Simulation summary

1. Pt2Si3 (P63/mmc): MS1 electronic density of states near the Fermi level (within about 0.2 eV) 0.272 states/eV per atom
2. Ti-Cu-Al compound Ti<sub>2</sub>CuAl<sub>2</sub> (R3m, No. 160): BEEF-vdW electronic density of states near the Fermi level (within about 0.2 eV) 0.811 states/eV per atom
3. Cr<sub>2</sub>Hf<sub>2</sub>C<sub>3</sub> (chromium hafnium carbide) (R3m, No. 160), (10-10) in-plane biaxial strain of +2%: DFT-PBEsol (remark: doubtful: the average over energy may be far from the value at the Fermi level itself, and can even change the other way) electronic density of states near the Fermi level (within about 0.2 eV) 0.326 states/eV per atom
4. Pd-Ag compound PdAg<sub>6</sub> (R-3m, No. 166): OFR2 electronic density of states near the Fermi level (within about 0.2 eV) 0.268 states/eV per atom
5. orthorhombic iridium monosilicide, (001) in-plane biaxial strain of +1.5%: DFT-r2SCAN electronic density of states near the Fermi level (within about 0.2 eV) 0.448 states/eV per atom, strain energy per atom 7.217 meV/atom, mean biaxial stress (tension positive) 5.342 GPa
6. CePtSi (cerium platinum silicide) (I4<sub>1</sub>md, No. 109), pressurized to 1.5 GPa: DFT-r2SCAN electronic density of states near the Fermi level (within about 0.2 eV) 1.512 states/eV per atom
7. SnSTe (P3m1): SCAN+rVV10 electronic density of states near the Fermi level (within about 0.2 eV) 0.306 states/eV per atom, Fermi-surface average of v<sub>F</sub> 4.018 10⁵ m/s, E − E(P2/m) 48.42 meV/atom
8. full-Heusler ZrCo2Ga (Fm-3m), +2% biaxial strain in the (001) plane: DFT (LDA) electronic density of states near the Fermi level (within about 0.2 eV) 0.841 states/eV per atom, Fermi-surface average of v<sub>F</sub> 2.512 10⁵ m/s, spin polarisation of the electronic states near the Fermi level 1.54 %, max. atomic spin moment m<sub>s</sub> 0.179 μB